Simulation summary

- Ba5Sb2OTe in P4/mmm, on the lattice of Ba5Sb2OSe: MVS calculated electronic band gap 1.1 eV
- C6Al2Cl10N2S4 in #2, -1% uniaxial strain along [001]: DD-r2SCANH calculated electronic band gap 2.5 eV
- InAl5As5Sb in #8: GLLB-SC calculated electronic band gap 1.9 eV
- D019 Fe3Ga, spins parallel: PBEsol+SOC calculated electronic band gap 0.0 eV
- CH4N2Te in Pnma: B3PW91 calculated electronic band gap 4.0 eV
- CrFBr2 in #71: HSE06 calculated electronic band gap 2.4 eV
- TlGaSSe in #156, +2.25% uniaxial strain along [1-100], other dimensions held: r2SCAN+D3(BJ) calculated electronic band gap 0.3 eV
- Fe8Co4PbGe3 in #215: AM05 calculated electronic band gap 0.0 eV